orthorhombic BrO2Pa in Cmcm, #63
functional: a fit to the RPA's screening (on r2SCAN's bands)
screening parameter: 1.25 Å⁻¹

rhombohedral O6P2Sn in R-3, #148
functional: a fit to the RPA's screening (on r2SCAN's bands)
screening parameter: 1.38 Å⁻¹

Ca2PbS3 in Cmcm
functional: a fit to the RPA's screening (on r2SCAN's bands)
screening parameter: 1.23 Å⁻¹

Rb2SnTe4 in C2/m
functional: a fit to the RPA's screening (on r2SCAN's bands)
screening parameter: 1.06 Å⁻¹

rhombohedral AsB6 in R-3m, #166
functional: a fit to the RPA's screening (on r2SCAN's bands)
screening parameter: 1.43 Å⁻¹

Ge5S18 in P2
functional: a fit to the RPA's screening (on r2SCAN's bands)
screening parameter: 1.21 Å⁻¹

monoclinic AuHgKSnTe4 in C2, #5
functional: a fit to the RPA's screening (on r2SCAN's bands)
screening parameter: 1.10 Å⁻¹

monoclinic AlGaO3 in Cc, #9
functional: a fit to the RPA's screening (on r2SCAN's bands)
screening parameter: 1.33 Å⁻¹

monoclinic Be5HgI12 in C2, #5
functional: a fit to the RPA's screening (on r2SCAN's bands)
screening parameter: 1.11 Å⁻¹

orthorhombic B2O3 in Imm2, #44
functional: a fit to the RPA's screening (on r2SCAN's bands)
screening parameter: 1.58 Å⁻¹

orthorhombic Be7N6Si in C222, #21
functional: a fit to the RPA's screening (on r2SCAN's bands)
screening parameter: 1.50 Å⁻¹

tetragonal P2SrTh in I4_1/amd, #141
functional: a fit to the RPA's screening (on r2SCAN's bands)
screening parameter: 1.25 Å⁻¹